Computed values

## (100) tetragonal SbScTe surface (space group I4/mmm), 4.1 Å film
r²SCAN results
electron affinity: 4.16 eV

## orthorhombic Bi2Fe4O9 (space group Pbam), Zn-on-Bi substitution (ZnBi), 1 in 4
r2SCAN+rVV10 results
remark: not the ground state
net spin magnetisation per cell: 39 μB
largest on-site spin moment: 4.025 μB

## orthorhombic NiO2Sb (space group C222_1)
PBEsol results
V/N: 13.3 Å3/atom

## tetragonal Au2Ba5O8 (space group I4/mmm)
r²SCAN results
cell parameter a: 8.666 Å
c: 7.005 Å